Computed values

## SnSe0.5Te0.5 (Pnma), random alloy
HSE06 results
calculated bowing parameter b of the energy gap: 0.14 eV